Within ωB97M-V/SMD//B3LYP-D4 with no outer waters and a literature proton hydration energy, the aqueous half-reaction [Ti(H2O)7]⁴⁺ + e⁻ ⇌ [Ti(H2O)6]³⁺ + H2O (remark: this method missed its lab check; the method's mean absolute error on like measurements is 0.49 V) is found to have an E°_red (vs. SHE) of 2.55 V.
Within ωB97M-V/C-PCM//B3LYP-D4 with no outer waters and a literature proton hydration energy, the aqueous half-reaction [MoO(OH)(H2O)4]²⁺ + e⁻ ⇌ [Mo(OH)3(H2O)3]⁺ (remark: the same calculation in ωB97M-V/SMD missed its lab check) is found to have an E°_red (vs. SHE) of 0.79 V.
the electrode reaction [VOCl2(H2O)3]⁺ + e⁻ = [VOCl2(H2O)3] in aqueous solution was studied in ωB97M-V/SMD//B3LYP-D4 with 12 explicit outer waters (remark: the method's mean absolute error on like measurements is 0.19 V), where its E°_red (vs. SHE) equals 1.85 V.
the aqueous half-reaction [MoOF2(OH)2]⁻ + H2O + H⁺ + e⁻ ⇌ [MoF2(OH)3(H2O)]⁻ was studied in ωB97M-V/SMD//B3LYP-D4 with 12 explicit outer waters (remark: the method's mean absolute error on like measurements is 0.19 V), where its E°_red (vs. SHE) equals -0.12 V.
Within ωB97M-V/SMD//B3LYP-D4 with no outer waters, the aqueous half-reaction [MoOF(OH)4]²⁻ + H⁺ + e⁻ ⇌ [MoF(OH)5]²⁻ (remark: this method missed its lab check; the method's mean absolute error on like measurements is 0.49 V) is found to have an E°_red (vs. SHE) of -0.28 V.
the aqueous half-reaction [Ce(OH)4(H2O)2] + H⁺ + e⁻ ⇌ [Ce(OH)3(H2O)3] was studied in ωB97M-V/SMD//B3LYP-D4 with no outer waters (remark: this method missed its lab check; the method's mean absolute error on like measurements is 0.49 V), where its E°_red (vs. SHE) equals 0.94 V.
Within LC-ωPBE-D3(BJ)/SMD//B3LYP-D4 with no outer waters and a literature proton hydration energy, the aqueous half-reaction [Cu(C2H3N3)(H2O)5]²⁺ + e⁻ ⇌ [Cu(C2H3N3)(H2O)2]⁺ + 3 H2O (ligand, in any protonation state: 1,2,4-triazole) (remark: the same calculation in ωB97M-V/SMD missed its lab check; the method's mean absolute error on like measurements is 0.44 V) is found to have an E°_red (vs. SHE) of 0.93 V.
the aqueous half-reaction [SnCl2(H2O)4]²⁺ + 2 e⁻ ⇌ [SnCl2(H2O)2] + 2 H2O was studied in ωB97M-V/SMD//B3LYP-D4 with 12 explicit outer waters (remark: the method's mean absolute error on like measurements is 0.19 V), where its E°_red (vs. SHE) equals 0.09 V.